Computed values

Q: What does r2SCAN with a full core hole give for an O atom (neighbours Ga at 1.96 Å (which has 4 O), Ga at 2.00 Å (4 O), Ga at 2.02 Å (5 O), In at 2.17 Å (5 O); 2.41 Å from the defect) at an O vacancy (charge +2; the missing O was bonded to 1 In, 2 Ga and 1 Zn; nearest metals In at 2.3 Å, Zn at 2.3 Å, Ga at 2.4 Å, Ga at 2.7 Å and Ga at 2.9 Å) in amorphous InGaZnO4 (1 eV broadening, energy scale calibrated to ZnO's measured peak) (remark: such values missed their lab check; a learned potential made the glass; includes a lasting rearrangement of the glass)?
A: The onset of the O K-edge absorption (where the cross-section reaches 0.25 Mb) is 532.84 eV, the centroid of the O K-edge absorption (over 528 to 548 eV) is 538.65 eV, the peak energy of the O K-edge absorption (1st of 3 peaks) is 534.8 eV, the peak energy of the O K-edge absorption (2nd of 3 peaks) is 538.0 eV and the peak energy of the O K-edge absorption (3rd of 3 peaks) is 544.4 eV.